{"formula": "the reaction CH3CH2CHC* → CH2CH2CHC* + H* on Rh(211)", "xc": "rev-vdW-DF2", "remark": "not checked against measurements", "reaction energy (each species adsorbed separately) [eV]": -0.09}
{"formula": "MoCl4* on Mo(110)", "xc": "rev-vdW-DF2", "remark": "some starts fell apart, so it may be short-lived", "shortest bond from adsorbate Mo to surface Mo [Å]": 2.46, "shortest bond from adsorbate Cl to surface Mo [Å]": 2.50, "longest Mo-Cl bond length within the adsorbate [Å]": 2.61}
{"formula": "fluorinated monoclinic ZrO2(-111), with 18.0 F per nm²", "case": "ligand transfer F* + HCl → Cl* + HF, which hands Cl to a top Zr atom (originally bonded to 5 F and 3 O), 1.33 nm² cell", "xc": "HSE06-D3(BJ)//r2SCAN+rVV10", "remark": "not checked against measurements; the ligand ends on another atom; the starting site has a lower form; the surface is metastable, as it has a lower form", "reaction energy (from the separated reactants to the separated products) [eV]": 0.23}
{"formula": "reaction Ir(acac)(CO)* → Ir(acac)* + CO* on Ir(111)", "case": "acac: acetylacetonate", "xc": "harmonic transition-state theory on RPBE//rev-vdW-DF2", "log10 of the forward rate constant in s⁻¹ (200 °C)": 3.3, "log10 of the forward rate constant in s⁻¹ (300 °C)": 4.8, "log10 of the forward rate constant in s⁻¹ (400 °C)": 5.9, "log10 of the backward rate constant in s⁻¹ (300 °C, per site at unit coverages)": 8.9}
{"formula": "AlN(0001) with NH2 (θ = 3/4) and NH3 (θ = 1/4) coadsorbed on separate top-layer Al atoms", "case": "Cl atom (bonded to Zr; accepting an H bond from N; one of 4 alike) of intact adsorbed ZrCl4, at a coverage of 1.00/nm²", "xc": "PBEsol ΔSCF on r2SCAN+rVV10 geometries", "remark": "not checked against measurements; the slab has an unscreened polarization field", "core-level Cl 2p3/2 binding-energy shift (relative to Cl bonded to Zr in gaseous ZrCl4) [eV]": -4.38}
{"formula": "bare, unpassivated (110) RuAl", "case": "surface Ru atom (bonded to 6 Al and 4 Ru, and to Al of the adsorbate; level with the adsorbate-free surface's top heavy atom) beside intact adsorbed AlHMe2, at a coverage of 1.00/nm²", "xc": "r2SCAN on r2SCAN+rVV10 geometries", "remark": "partly dissociated, with a bond stretched by over 18%; at best metastable, as a reacted form is lower", "Bader charge of Ru (ground state) [e]": -2.01, "Bader charge of Ru (with the core hole, counting its charge) [e]": -1.79}
{"formula": "La,Ga-codoped m-ZrO2 (P21/c), 3.12% La and 3.12% Ga per cation site, compensating V_O on 1.56% of O sites", "case": "zero stress, one Zr30LaGaO63 special quasirandom structure (SQS)", "xc": "r2SCAN", "mean static permittivity (at fixed strain)": 20.8, "lowest principal static permittivity (at fixed strain)": 17.6, "middle principal static permittivity (at fixed strain)": 21.8, "highest principal static permittivity (at fixed strain)": 23.0}
{"formula": "β-Si3N4 (0001) facet functionalized with NH2 at 6.0/nm² and NH at 6.0/nm²", "case": "surface N atom (bonded to 2 H and Si, and to Si of the adsorbate; level with the adsorbate-free surface's top heavy atom) beside intact adsorbed SiF4, at a coverage of 0.67/nm²", "xc": "HSE06 ΔSCF on r2SCAN+rVV10 geometries", "remark": "its lab check passed, but had no case like this", "core-level N 1s binding energy (from the vacuum level of the adsorbate-free surface, calibrated to one measured line) [eV]": 403.96, "core-level N 1s binding-energy shift (relative to the substrate's own line) [eV]": 3.52}
{"formula": "amorphous ternary oxide containing indium and zinc in a mole ratio of 1 to 2", "case": "In atom (neighbours O at 2.14, 2.17, 2.25, 2.27 and 2.64 Å; nearest metal Zn at 2.84 Å; 1.81 Å from the defect) with the most spin in its sphere at an O vacancy (charge +1; the missing O was bonded to 2 In and 1 Zn; nearest metals Zn at 1.7 Å, In at 1.8 Å, In at 2.3 Å, In at 3.3 Å and Zn at 3.6 Å)", "xc": "HSE06 on r2SCAN geometries", "remark": "not checked against measurements; a learned potential made the glass; this method's Ga and In couplings were 30 to 70% too small in two measured radicals; the isotropic part lacks core polarization; this form is never the stable one in HSE06", "isotropic ¹¹⁵In hyperfine coupling [MHz]": 2412, "principal ¹¹⁵In hyperfine value (smallest in size) [MHz]": 2331, "principal ¹¹⁵In hyperfine value (middle in size) [MHz]": 2336, "principal ¹¹⁵In hyperfine value (largest in size) [MHz]": 2571}
{"formula": "gas-phase dissociative electron attachment e⁻ + Sn(dmamp) → Sn⁻ + dmamp", "case": "dmamp: 1-dimethylamino-2-methyl-2-propoxo", "xc": "ωB97M-V//ωB97X-D3(BJ)", "remark": "not checked against measurements", "thermochemical threshold energy at 0 K [eV]": 2.61}
{"formula": "amorphous InGaZnO4", "case": "In atom (bonded to 4 O; to 5 O without the defect; 2.46 Å from the defect) at an O vacancy (charge +2; the missing O was bonded to 2 In and 1 Ga; nearest metals Ga at 2.1 Å, In at 2.5 Å, In at 2.5 Å, Ga at 2.6 Å and Ga at 3.3 Å)", "xc": "r2SCAN", "remark": "not checked against measurements; a learned potential made the glass; without the cell's charged background, about 0.2 eV higher per unit of positive charge; with the core hole its sign may differ", "initial-state In 1s binding-energy shift (relative to its element's mean in the defect-free film) [eV]": 0.56, "initial-state In 1s binding-energy shift (relative to the same atom without the defect) [eV]": 0.36}
{"formula": "gas-phase dissociation Ru(NMe2)2 → Ru(NMe2) + NMe2", "xc": "ωB97M-V//ωB97X-D3(BJ)", "remark": "not checked against measurements", "bond dissociation energy at 0 K [eV]": 2.78}